First-principles data

DFT (PBEsol) predicts that CoRh2Se4 in C2/m has a total magnetic moment per atom of 0.10 μB/atom. DFT (PBEsol) gives ordered Sr0.75Ca0.25Ag2 in C2, #5 a D(E) averaged from about 0.4 eV below to about 0.4 eV above E_F of 0.389 states/eV per atom. HSE06 hybrid DFT predicts that Na2CaBr4 in I4/mmm has a calculated min. direct gap of 4.477 eV and a hole effective mass m_h* harmonically averaged over directions of 1.623 m_0. r2SCAN meta-GGA predicts that NbMoN2 in R-3m, #166 (external pressure of 9 GPa) has a D(E) averaged from about 0.2 eV below to about 0.2 eV above E_F of 0.643 states/eV per atom and a Fermi-surface average of v_F of 5.472 10⁵ m/s.